Simulation summary

amorphous oxide with a metal composition of In:Ga:Zn = 3:1:2, In atom (bonded to 5 O; 2.68 Å from the defect) at an O vacancy holding one H (charge -1; as H on metal; the missing O was bonded to 3 In; nearest metals In at 1.5 Å, In at 2.2 Å, Ga at 2.5 Å, In at 2.7 Å and In at 3.5 Å); HSE06 on r²SCAN geometries (remark: such values missed their lab check, which had only other elements; a learned potential made the glass; it may ionize in a larger cell; metals trap two of the electrons, and in HSE06 such forms are almost never as stable as charge +1; includes a lasting rearrangement of the glass); ¹¹⁵In quadrupole coupling C_Q (eQV_zz/h): -233 MHz
a-In2O3, In atom (bonded to 5 O at 2.10 to 2.20 Å), defect-free, quenched sample 2; r²SCAN with semicore states (remark: such values missed their lab check, which had only other elements; a learned potential made the glass; the sign means little, as η is near 1); ¹¹⁵In quadrupole coupling C_Q (eQV_zz/h): 221 MHz
In-Zn-O in the amorphous phase (In:Zn at. ratio 1:1), In atom (bonded to 6 O; 3.42 Å from the defect) at an O vacancy (charge 0; the missing O was bonded to 2 In and 1 Zn; nearest metals Zn at 1.7 Å, In at 1.7 Å, In at 2.1 Å, In at 3.2 Å and In at 3.4 Å); r²SCAN (remark: such values missed their lab check, which had only other elements; a learned potential made the glass); ¹¹⁵In quadrupole coupling C_Q (eQV_zz/h): 180 MHz; EFG asymmetry parameter η: 0.64
amorphous oxide with a metal composition of In:Ga:Zn = 3:2:1, In atom (bonded to 6 O; 3.79 Å from the defect) at an O vacancy (charge 0; the missing O was bonded to 2 In and 1 Zn; nearest metals In at 1.6 Å, In at 2.3 Å, Ga at 2.8 Å, Zn at 2.9 Å and Ga at 3.4 Å); HSE06 on r²SCAN geometries (remark: such values missed their lab check, which had only other elements; a learned potential made the glass); ¹¹⁵In quadrupole coupling C_Q (eQV_zz/h): -215 MHz
amorphous oxide with a metal composition of In:Ga:Zn = 1:2:1, In atom (bonded to 6 O; 3.78 Å from the defect) at interstitial H (charge -1; as a hydroxyl; nearest metals Ga at 2.3 Å, In at 2.4 Å, Ga at 2.6 Å, Zn at 2.6 Å and In at 2.6 Å); HSE06 on r²SCAN geometries (remark: such values missed their lab check, which had only other elements; a learned potential made the glass; metals trap two of the electrons, and in HSE06 such forms are almost never as stable as charge +1; includes a lasting rearrangement of the glass); ¹¹⁵In quadrupole coupling C_Q (eQV_zz/h): 264 MHz
a-InGaZnO4 (cooling rate 270 K/ps), In atom (bonded to 6 O at 2.10 to 2.33 Å), defect-free, quenched sample 3; HSE06 on r²SCAN geometries (remark: such values missed their lab check, which had only other elements; a learned potential made the glass; the sign means little, as η is near 1); ¹¹⁵In quadrupole coupling C_Q (eQV_zz/h): 163 MHz
In-Ga-O in the amorphous phase (In:Ga at. ratio 3:1), In atom (bonded to 6 O at 2.04 to 2.30 Å), defect-free, quenched sample 3; r²SCAN (remark: such values missed their lab check, which had only other elements; a learned potential made the glass); ¹¹⁵In quadrupole coupling C_Q (eQV_zz/h): 202 MHz; EFG asymmetry parameter η: 0.78
amorphous oxide with a metal composition of In:Ga:Zn = 2:1:2, In atom (bonded to 5 O; 3.41 Å from the defect) at interstitial H (charge +1; as a hydroxyl; nearest metals In at 2.5 Å, Zn at 2.7 Å, In at 2.8 Å, Ga at 2.9 Å and In at 3.1 Å); r²SCAN (remark: such values missed their lab check, which had only other elements; a learned potential made the glass); ¹¹⁵In quadrupole coupling C_Q (eQV_zz/h): 181 MHz; EFG asymmetry parameter η: 0.57
In-Zn-O in the amorphous phase (In:Zn at. ratio 1:3), In atom (bonded to 5 O; 3.26 Å from the defect) at interstitial H (charge -1; as H on metal; nearest metals Zn at 1.7 Å, Zn at 1.7 Å, Zn at 2.5 Å, Zn at 2.7 Å and Zn at 2.8 Å); HSE06 on r²SCAN geometries (remark: such values missed their lab check, which had only other elements; a learned potential made the glass; usually not the lowest form at this charge); ¹¹⁵In quadrupole coupling C_Q (eQV_zz/h): -278 MHz
amorphous oxide with a metal composition of In:Ga:Zn = 1:1:2, In atom (neighbours O at 2.10, 2.13, 2.14, 2.20 and 2.31 Å; nearest metal Ga at 3.01 Å; 2.21 Å from the defect) at an O vacancy (charge +2; the missing O was bonded to 1 In and 2 Ga; nearest metals In at 2.2 Å, Ga at 3.0 Å, Ga at 3.0 Å, Zn at 3.1 Å and Ga at 3.4 Å); r²SCAN (remark: such values missed their lab check, which had only other elements; a learned potential made the glass); ¹¹⁵In quadrupole coupling C_Q (eQV_zz/h): 241 MHz; EFG asymmetry parameter η: 0.80
amorphous oxide with a metal composition of In:Ga:Zn = 5:1:3, In atom (bonded to 5 O; 2.07 Å from the defect) at an O vacancy holding one H (charge +1; as H on metal; the missing O was bonded to 3 In and 1 Zn; nearest metals Zn at 1.6 Å, In at 2.1 Å, In at 2.6 Å, Zn at 3.0 Å and In at 3.0 Å); HSE06 on r²SCAN geometries (remark: such values missed their lab check, which had only other elements; a learned potential made the glass; the sign means little, as η is near 1); ¹¹⁵In quadrupole coupling C_Q (eQV_zz/h): -196 MHz
amorphous oxide with a metal composition of In:Ga:Zn = 2:1:3, In atom (bonded to 5 O; 3.95 Å from the defect) at an O vacancy (charge +2; the missing O was bonded to 1 In, 1 Ga and 2 Zn; nearest metals Zn at 1.8 Å, In at 2.1 Å, Zn at 2.5 Å, Ga at 2.7 Å and Zn at 3.1 Å); HSE06 on r²SCAN geometries (remark: such values missed their lab check, which had only other elements; a learned potential made the glass; includes a lasting rearrangement of the glass); ¹¹⁵In quadrupole coupling C_Q (eQV_zz/h): -112 MHz
amorphous oxide with a metal composition of In:Ga:Zn = 10:1:1, In atom (bonded to 5 O at 2.08 to 2.20 Å), defect-free, quenched sample 3; r²SCAN (remark: such values missed their lab check, which had only other elements; a learned potential made the glass); ¹¹⁵In quadrupole coupling C_Q (eQV_zz/h): 291 MHz; EFG asymmetry parameter η: 0.17
amorphous oxide with a metal composition of In:Ga:Zn = 2:1:1, In atom (bonded to 6 O; 2.78 Å from the defect) at interstitial H (charge -1; as a hydroxyl; nearest metals In at 2.8 Å, In at 2.8 Å, In at 2.9 Å, In at 3.0 Å and In at 3.1 Å); HSE06 on r²SCAN geometries (remark: such values missed their lab check, which had only other elements; a learned potential made the glass; it may ionize in a larger cell; metals trap two of the electrons, and in HSE06 such forms are almost never as stable as charge +1; includes a lasting rearrangement of the glass); ¹¹⁵In quadrupole coupling C_Q (eQV_zz/h): -317 MHz
amorphous In-Ga-Zn oxide (In:Ga:Zn = 2:2:1), In atom (bonded to 5 O at 2.08 to 2.28 Å), defect-free, quenched sample 2; r²SCAN (remark: such values missed their lab check, which had only other elements; a learned potential made the glass); ¹¹⁵In quadrupole coupling C_Q (eQV_zz/h): -188 MHz; EFG asymmetry parameter η: 0.78
amorphous oxide with a metal composition of In:Ga:Zn = 3:1:1, In atom (bonded to 5 O at 2.08 to 2.25 Å), defect-free, quenched sample 4; HSE06 on r²SCAN geometries (remark: such values missed their lab check, which had only other elements; a learned potential made the glass); ¹¹⁵In quadrupole coupling C_Q (eQV_zz/h): 313 MHz
amorphous In-Zn oxide (In:Zn = 5:1), In atom (bonded to 5 O; 3.60 Å from the defect) at an O vacancy holding two H (charge +2; as one H on metal and a hydroxyl; the missing O was bonded to 4 In and 1 Zn; nearest metals Zn at 2.0 Å, In at 2.3 Å, In at 2.6 Å, In at 2.7 Å and In at 2.8 Å); r²SCAN (remark: such values missed their lab check, which had only other elements; a learned potential made the glass); ¹¹⁵In quadrupole coupling C_Q (eQV_zz/h): -256 MHz; EFG asymmetry parameter η: 0.22
amorphous In-Zn oxide (In:Zn = 1:2), In atom (bonded to 6 O; 3.59 Å from the defect) at interstitial H (charge -1; as a hydroxyl; nearest metals In at 2.6 Å, Zn at 2.7 Å, In at 2.8 Å, Zn at 2.8 Å and Zn at 2.9 Å); r²SCAN (remark: such values missed their lab check, which had only other elements; a learned potential made the glass; metals trap two of the electrons, and in HSE06 such forms are almost never as stable as charge +1; includes a lasting rearrangement of the glass); ¹¹⁵In quadrupole coupling C_Q (eQV_zz/h): 285 MHz; EFG asymmetry parameter η: 0.31
amorphous In-Ga-Zn oxide (In:Ga:Zn = 4:2:3), In atom (bonded to 5 O; to 6 O without the defect; 2.34 Å from the defect) at an O vacancy (charge +2; the missing O was bonded to 2 In and 1 Ga; nearest metals In at 2.3 Å, In at 2.3 Å, Ga at 2.4 Å, Zn at 2.6 Å and Zn at 3.4 Å); HSE06 on r²SCAN geometries (remark: such values missed their lab check, which had only other elements; a learned potential made the glass); ¹¹⁵In quadrupole coupling C_Q (eQV_zz/h): 261 MHz
amorphous oxide with a metal composition of In:Ga:Zn = 2:3:1, In atom (bonded to 6 O; 3.99 Å from the defect) at interstitial H (charge -1; as a hydroxyl; nearest metals Ga at 2.3 Å, Ga at 2.4 Å, Ga at 2.5 Å, In at 2.5 Å and In at 2.8 Å); LAK on r²SCAN geometries (remark: such values missed their lab check, which had only other elements; a learned potential made the glass; it may ionize in a larger cell; metals trap two of the electrons, and in HSE06 such forms are almost never as stable as charge +1; the sign means little, as η is near 1); ¹¹⁵In quadrupole coupling C_Q (eQV_zz/h): 126 MHz
amorphous In-Ga oxide (In:Ga = 1:1), In atom (neighbours O at 2.08, 2.13, 2.14, 2.17, 2.23 and 2.27 Å; nearest metal Ga at 2.98 Å; 3.66 Å from the defect) at an O vacancy (charge +2; the missing O was bonded to 2 In and 1 Ga; nearest metals In at 2.1 Å, In at 2.4 Å, Ga at 2.6 Å, Ga at 3.6 Å and In at 3.7 Å); HSE06 on r²SCAN geometries (remark: such values missed their lab check, which had only other elements; a learned potential made the glass; includes a lasting rearrangement of the glass); ¹¹⁵In quadrupole coupling C_Q (eQV_zz/h): -149 MHz; EFG asymmetry parameter η: 0.41
In-Zn-O in the amorphous phase (In:Zn at. ratio 2:1), In atom (bonded to 6 O; 3.81 Å from the defect) at an O vacancy (charge 0; the missing O was bonded to 3 In; nearest metals In at 1.7 Å, In at 1.8 Å, In at 2.8 Å, In at 3.3 Å and In at 3.7 Å); HSE06 on r²SCAN geometries (remark: such values missed their lab check, which had only other elements; a learned potential made the glass); ¹¹⁵In quadrupole coupling C_Q (eQV_zz/h): -319 MHz
amorphous oxide with a metal composition of In:Ga:Zn = 4:1:1, In atom (bonded to 5 O; 2.55 Å from the defect) at interstitial H (charge -1; as a hydroxyl; nearest metals In at 2.4 Å, In at 2.4 Å, In at 2.5 Å, In at 2.9 Å and Ga at 3.0 Å); r²SCAN (remark: such values missed their lab check, which had only other elements; a learned potential made the glass; metals trap two of the electrons, and in HSE06 such forms are almost never as stable as charge +1; includes a lasting rearrangement of the glass); ¹¹⁵In quadrupole coupling C_Q (eQV_zz/h): 297 MHz; EFG asymmetry parameter η: 0.12
amorphous In-Ga oxide (In:Ga = 1:2), In atom (bonded to 6 O at 2.13 to 2.28 Å), defect-free, quenched sample 1; HSE06 on r²SCAN geometries (remark: such values missed their lab check, which had only other elements; a learned potential made the glass); ¹¹⁵In quadrupole coupling C_Q (eQV_zz/h): 104 MHz